Calculated properties

Within r2SCAN+rVV10, a Nb atom (in Cl4Nb; bonded to 4 Cl, and to 3 O of the surface) of reacted NbCl5 (split into Cl4Nb (on Al and O) and Cl (on Al)) on clean α-Al₂O₃(0001) (0.73 nm⁻² coverage) (remark: other products may be lower) is found to have a shortest Nb-Cl bond distance of 2.32 angstrom, a longest Nb–Cl bond length of 2.63 angstrom, a smallest r(Nb–O) to a substrate atom of 1.89 angstrom, a distance from Nb to the farthest surface O atom bonded to it of 2.23 angstrom and a height above the topmost non-hydrogen atom of the adsorbate-free surface of 1.5 angstrom.